At the DFT (PBE) level, Li8H6O6BrCl [#6] shows a Li4H3O3Br–Li4H3O3Cl mixing energy (P21/m endmembers as reference) of 1.160 meV/atom.